Simulation summary

scandium rhodium oxide (Sc3RhO6) [Ia-3, cubic] | an optimally tuned hybrid (PBE-based) | tuned percentage of short-range HF exchange 18.8 % | second central moment of the Wannier function used in the tuning procedure 2.86 Å²
ZnAlSbTe [R3m, rhombohedral] | an optimally tuned hybrid (PBE-based) | tuned percentage of short-range HF exchange 28.8 % | second central moment of the Wannier function used in the tuning procedure 3.87 Å²
Ba2InO3F [P4/nmm, tetragonal] | an optimally tuned hybrid (PBE-based) | tuned percentage of short-range HF exchange 22.7 % | second central moment of the Wannier function used in the tuning procedure 1.68 Å²
cesium zinc tin telluride (Cs2ZnSnTe4) [I-42m, tetragonal] | an optimally tuned hybrid (PBE-based) | tuned percentage of short-range HF exchange 34.0 % | second central moment of the Wannier function used in the tuning procedure 3.38 Å²
vanadyl arsenate (VO(AsO4)) [P2_1/c, monoclinic] | an optimally tuned hybrid (PBE-based) | tuned percentage of short-range HF exchange 25.6 % | second central moment of the Wannier function used in the tuning procedure 1.72 Å²
strontium copper oxide (SrCu2O2) [I4_1/amd, tetragonal] | an optimally tuned hybrid (PBE-based) | tuned percentage of short-range HF exchange 27.8 % | second central moment of the Wannier function used in the tuning procedure 0.90 Å²
marcasite ruthenium diphosphide | an optimally tuned hybrid (PBE-based) | tuned percentage of short-range HF exchange 9.1 % | second central moment of the Wannier function used in the tuning procedure 4.59 Å²
magnesium iodate (Mg(IO3)2) [P2_1, monoclinic] | an optimally tuned hybrid (PBE-based) | tuned percentage of short-range HF exchange 27.7 % | second central moment of the Wannier function used in the tuning procedure 2.27 Å²
AlGeO3 [P-31m] | an optimally tuned hybrid (PBE-based) | tuned percentage of short-range HF exchange 31.4 % | second central moment of the Wannier function used in the tuning procedure 0.85 Å²
stannite Cu2ZnSiTe4 [I-42m, tetragonal] | an optimally tuned hybrid (PBE-based) | tuned percentage of short-range HF exchange 30.6 % | second central moment of the Wannier function used in the tuning procedure 3.19 Å²
AgGaTeS [Cc, monoclinic] | an optimally tuned hybrid (PBE-based) | tuned percentage of short-range HF exchange 30.3 % | second central moment of the Wannier function used in the tuning procedure 3.09 Å²
strontium hafnium oxide (Sr3Hf2O7) [Ccce, orthorhombic] | an optimally tuned hybrid (PBE-based) | tuned percentage of short-range HF exchange 26.7 % | second central moment of the Wannier function used in the tuning procedure 1.27 Å²
lanthanum platinum oxide (La2Pt2O7) [Fd-3m, cubic] | an optimally tuned hybrid (PBE-based) | tuned percentage of short-range HF exchange 19.7 % | second central moment of the Wannier function used in the tuning procedure 1.14 Å²
smithsonite (zinc(II) carbonate) [R-3c, rhombohedral] | an optimally tuned hybrid (PBE-based) | tuned percentage of short-range HF exchange 31.6 % | second central moment of the Wannier function used in the tuning procedure 0.98 Å²
thallium lutetium telluride (TlLuTe2) [R-3m, rhombohedral] | an optimally tuned hybrid (PBE-based) | tuned percentage of short-range HF exchange 31.1 % | second central moment of the Wannier function used in the tuning procedure 4.61 Å²
Be2Si2AsP3 [C2] | an optimally tuned hybrid (PBE-based) | tuned percentage of short-range HF exchange 23.7 % | second central moment of the Wannier function used in the tuning procedure 2.76 Å²
strontium tantalum oxide (Sr3Ta2O8) [C2/c, monoclinic] | an optimally tuned hybrid (PBE-based) | tuned percentage of short-range HF exchange 26.4 % | second central moment of the Wannier function used in the tuning procedure 1.19 Å²
yttrium molybdenum oxide (Y2Mo4O15) [P2_1/c, monoclinic] | an optimally tuned hybrid (PBE-based) | tuned percentage of short-range HF exchange 24.1 % | second central moment of the Wannier function used in the tuning procedure 1.09 Å²
Ca3MgTe4 [Cmmm] | an optimally tuned hybrid (PBE-based) | tuned percentage of short-range HF exchange 39.2 % | second central moment of the Wannier function used in the tuning procedure 2.96 Å²
tetragonal scheelite bismuth vanadium tetraoxide [I4_1/a, tetragonal] | an optimally tuned hybrid (PBE-based) | tuned percentage of short-range HF exchange 18.0 % | second central moment of the Wannier function used in the tuning procedure 1.07 Å²
Cu3POSe3 [Cm] | an optimally tuned hybrid (PBE-based) | tuned percentage of short-range HF exchange 27.1 % | second central moment of the Wannier function used in the tuning procedure 2.93 Å²
lithium silver fluoride (LiAgF2) [R-3m, rhombohedral] | an optimally tuned hybrid (PBE-based) | tuned percentage of short-range HF exchange 34.1 % | second central moment of the Wannier function used in the tuning procedure 0.93 Å²
cinnabar (mercury(II) sulfide) | an optimally tuned hybrid (PBE-based) | tuned percentage of short-range HF exchange 23.4 % | second central moment of the Wannier function used in the tuning procedure 3.16 Å²
calcium bismuth scandium oxide (Ca2BiScO6) [P2_1/c, monoclinic] | an optimally tuned hybrid (PBE-based) | tuned percentage of short-range HF exchange 23.4 % | second central moment of the Wannier function used in the tuning procedure 1.08 Å²
Cu2ZnSiTe2S2 [C2, monoclinic] | an optimally tuned hybrid (PBE-based) | tuned percentage of short-range HF exchange 26.4 % | second central moment of the Wannier function used in the tuning procedure 0.76 Å²
CuTe2I [P2_1/c, monoclinic] | an optimally tuned hybrid (PBE-based) | tuned percentage of short-range HF exchange 26.5 % | second central moment of the Wannier function used in the tuning procedure 0.61 Å²
platinum indium gallium oxide (PtIn6Ga2O8) [Fm-3m, cubic] | an optimally tuned hybrid (PBE-based) | tuned percentage of short-range HF exchange 27.3 % | second central moment of the Wannier function used in the tuning procedure 2.73 Å²
lead yttrium titanium oxide (PbY4Ti3O14) [R-3m, rhombohedral] | an optimally tuned hybrid (PBE-based) | tuned percentage of short-range HF exchange 22.0 % | second central moment of the Wannier function used in the tuning procedure 1.24 Å²
ZnCN2 [I-42d] | an optimally tuned hybrid (PBE-based) | tuned percentage of short-range HF exchange 30.4 % | second central moment of the Wannier function used in the tuning procedure 1.20 Å²
RbSnTe3 [P-1] | an optimally tuned hybrid (PBE-based) | tuned percentage of short-range HF exchange 27.3 % | second central moment of the Wannier function used in the tuning procedure 3.77 Å²
silver tetrathioarsenate (Ag3AsS4) [Pmn2_1, orthorhombic] | an optimally tuned hybrid (PBE-based) | tuned percentage of short-range HF exchange 25.3 % | second central moment of the Wannier function used in the tuning procedure 3.21 Å²
Zn4Se3S [R3m, rhombohedral] | an optimally tuned hybrid (PBE-based) | tuned percentage of short-range HF exchange 35.7 % | second central moment of the Wannier function used in the tuning procedure 3.00 Å²